We ran DFT-LDA on ordered LiTa0.5Nb0.5O3 (R-3, rhombohedral) and found that its volume per atom is 10.2 A^3/atom.

When L10 titanium aluminide (+1.2% (100) biaxial strain) is calculated with DFT (PBE), the volume per atom is 16.5 A^3/atom.

When CsLaSe6Ti2 (P-6m2, hexagonal) is calculated with DFT (PBEsol), the volume per atom is 24.0 A^3/atom.

We ran DFT (PBE) on cubic cesium germanium bromide and found that its volume per atom is 35.5 A^3/atom.

We ran PET-OMAD-S (machine-learned potential) on Ge2N4Si (I-42d, tetragonal) and found that its volume per atom is 10.7 A^3/atom.

When CoFe2Ni (Pmmm, orthorhombic) (+3% (100) biaxial strain) is calculated with DFT (PBEsol), the volume per atom is 11.2 A^3/atom.

When Co3Fe2Pt3 (P-4m2, tetragonal) is calculated with EAM (force field), the volume per atom is 12.4 A^3/atom.

We ran MACE-MPA-0 (machine-learned potential) on AsBi3Zr5 (P6_3/mcm, hexagonal) and found that its volume per atom is 22.4 A^3/atom.

We ran DFT (PBE) on ScTaO4 (scandium tantalate) (P2_1, monoclinic) and found that its volume per atom is 11.2 A^3/atom.

When GeN4Sn2 (P2_1/m, monoclinic) is calculated with PET-MAD-S 1.6 (machine-learned potential), the volume per atom is 15.3 A^3/atom.

When Ga3Al4P2As5 (Cm) (-1% biaxial strain in the (010) plane) is calculated with GFN1-xTB (tight binding), the volume per atom is 22.0 A^3/atom.

When IrPdGe (P4/nmm) is calculated with DFT (PBEsol), the volume per atom is 15.4 A^3/atom.